Computed values

Within r2SCAN, Ga3AlAs4 (Pm) is found to have a formation energy of -0.49 eV atom⁻¹.
VTa5Pt2 (P-4m2) was studied in MACE-MPA-0 (machine-learned potential), where its formation energy equals -0.44 eV atom⁻¹.
γ-H4NBr (P4/nmm) was studied in PET-OMAD-S+D3(BJ) (machine-learned potential), where its lowest optical phonon frequency at Γ (imaginary shown as negative) equals 67.37 cm-1.
Within r2SCAN, orthorhombic Mg2Cd2SeTe3 (Fmm2) is found to have a V/N of 32.6 Å3/atom.
BN (F-43m) (+2.4% biaxial strain in the (110) plane) was studied in r2SCAN, where its strain energy Es equals 20.45 meV/atom and its average in-plane stress (tensile positive) equals 22.74 GPa.
tetragonal ZrHfRu2 (P4/mmm) (lattice parameters set to ZrTaRu2 values) was studied in PBEsol, where its ρab (phonon-limited, 300 K) equals 6.372 μΩ·cm, its ρc (phonon-limited, 300 K) equals 7.888 μΩ·cm, its λep equals 0.194 and its mean free path le of conduction electrons at 300 K equals 29.34 nm.
monoclinic CuAl2Se3I (Cm) was studied in SevenNet-0 (machine-learned potential), where its bulk modulus equals 36 GPa.
Pb3Sn2Se4Te (R3m) was studied in PET-MAD-S 1.6 (machine-learned potential), where its V/N equals 29.8 Å3/atom.
rhombohedral In2Ga2AlN5 (R3m) was studied in HSE06, where its V/N equals 12.8 Å3/atom.
rhombohedral Al2B5N6P (R3m) (+1.5% (0001) biaxial strain) was studied in GFN1-xTB (tight binding), where its V/N equals 8.5 Å3/atom.
Within PBEsol, Sr2AlNbO6 (P4/mmm) is found to have a V/N of 11.9 Å3/atom.
monoclinic BaSr3H6Br2 (Cm) was studied in r2SCAN, where its hole effective mass (harmonic mean over directions) equals 0.380 m_0, its highest zone-center phonon frequency of the computed cell equals 1053 cm-1 and its ΔH_mix relative to Ba2H3Br (P-3m1) and Sr2H3Br (P-3m1) equals 7.816 meV/atom.
Within DD-PBE0, hexagonal ThTlInF6 (P-6) is found to have a calculated band gap of 4.34 eV.
rhombohedral HfTi2S6 (R-3) was studied in optB88-vdW, where its V/N equals 20.5 Å3/atom.
tetragonal Pd2CoAu (P4/mmm) was studied in r2SCAN (remark: without LO-TO splitting), where its highest phonon wavenumber at q = 0 (without LO–TO splitting) equals 237 cm-1.
triclinic Zr2Ta5NbO12 (P1) was studied in r2SCAN+D3(BJ)-ATM, where its average high-frequency dielectric constant equals 6.233 and its mean long-wavelength refractive index equals 2.497.
Within r2SCAN, EuGe2-type BaSi2 is found to have a bulk resistivity at room temperature of 32.5 μΩ·cm.
Within HSE06, VPd2Pt (P4/mmm) (-1.6% biaxial strain in the (100) plane) is found to have a DOS within ~0.2 eV of EF of 0.398 states/eV per atom, a spin polarisation near the Fermi level of 30.63 %, a maximum site-projected spin moment of 1.695 Bohr magnetons, a strain energy Es of 7.245 meV/atom and an average in-plane stress (tensile positive) of -4.752 GPa.
LaZrTaO6 (P-31c) was studied in DD-r2SCANH, where its calculated band gap equals 6.92 eV.
hexagonal Ca2AuCuP2 (P-6m2) (+1% equibiaxial strain in (10-10), other strain components zero) was studied in SevenNet-0 (machine-learned potential), where its strain energy Es equals 1.895 meV/atom and its average in-plane stress (tensile positive) equals 1.482 GPa.
orthorhombic GaIn2AlN4 (Cmmm) was studied in r2SCAN (remark: without LO-TO splitting), where its highest phonon wavenumber at q = 0 (without LO–TO splitting) equals 649 cm-1.
triclinic AuSeCl (P-1) (lattice parameters set to AuSCl values) was studied in HSE06+D3(BJ), where its calculated minimum direct band gap equals 1.357 eV.
AlBN2 (P-4m2) (at 10 GPa) was studied in PBEsol on HSE06 bands + SOC, where its mean mobility of electrons over crystal directions at 300 K equals 705.3 cm² V⁻¹ s⁻¹, its electron mobility (⊥ c, 300 K) equals 818.4 cm² V⁻¹ s⁻¹, its c-axis component of the electron mobility tensor at 300 K equals 479.1 cm² V⁻¹ s⁻¹, its μh (300 K, directional average) equals 96.21 cm² V⁻¹ s⁻¹, its hole drift mobility μp (⊥ c, T = 300 K) equals 108.7 cm² V⁻¹ s⁻¹ and its mobility of holes in the c direction at 300 K equals 71.24 cm² V⁻¹ s⁻¹.
Within r2SCAN, V4ZnAlC2 (P-6m2) is found to have a DOS within ~0.2 eV of EF of 0.596 states/eV per atom.